DFT results

When CoGeZn in No. 129 is calculated with DFT-r2SCAN, the electrons per atom (filled shells, Ge 4p) is 3.4 and the band centre from the Fermi level (filled shells, Ge 4p) is -3.87 eV.
We ran DFT-r2SCAN on Al₃Ni₄Y₂ in No. 64 and found that its electrons per atom (filled shells, Y 4d) is 2.2, its band centre from the Fermi level (filled shells, Y 4d) is -2.55 eV, its electrons per atom (filled shells, Ni 3d) is 8.9, its band centre from the Fermi level (filled shells, Ni 3d) is -2.05 eV, its electrons per atom (filled shells, Al 3p) is 2.4 and its band centre from the Fermi level (filled shells, Al 3p) is -3.10 eV.
We ran DFT-r2SCAN on Co₂Ga₂La₇ in No. 65 and found that its electrons per atom (filled shells, Ga 4s) is 1.2, its band centre from the Fermi level (filled shells, Ga 4s) is -5.97 eV, its electrons per atom (filled shells, Ga 4p) is 2.2 and its band centre from the Fermi level (filled shells, Ga 4p) is -1.50 eV.
We ran r2SCAN+rVV10 on SbSc₃Te₂ in No. 15 and found that its electrons per atom (filled shells, Sc 3d) is 1.9, its band centre from the Fermi level (filled shells, Sc 3d) is -2.83 eV, its electrons per atom (filled shells, Sb 5s) is 1.6, its band centre from the Fermi level (filled shells, Sb 5s) is -10.24 eV, its electrons per atom (filled shells, Sb 5p) is 4.1 and its band centre from the Fermi level (filled shells, Sb 5p) is -3.26 eV.